Simulation summary

| formula | space group | system | functional | remark | result |
|---|---|---|---|---|---|
| C5V4W | P3m1 | - | HSE06 hybrid DFT | doubtful: it includes the strain energy of another functional's geometry | formation enthalpy 0.0 eV/atom |
| F4MnTl2 | I4/mmm | - | r2SCAN meta-GGA | - | net magnetization 0.7 Bohr magnetons per atom |
| S4Se2Sn2Zr | Cm | +2.4% uniaxial strain along [010] | rev-vdW-DF2 | - | mean atomic volume 24 Å3/atom |
| As3Ba | C2/m | - | r2SCAN meta-GGA | - | calculated energy gap 0.0 eV |
| Li8ZrSnO8 | Amm2 | - | r2SCAN meta-GGA | - | calculated energy gap 3.9 eV |
| Sc2ZnAl | P4/mmm | - | r2SCAN meta-GGA | - | formation enthalpy -0.5 eV/atom |
| AuCa6Pt2 | P-31m | - | r2SCAN meta-GGA | - | formation enthalpy -0.7 eV/atom |
| CoFe3Ge4Y2 | C222 | - | DFT (PBEsol) | - | formation enthalpy -0.6 eV/atom |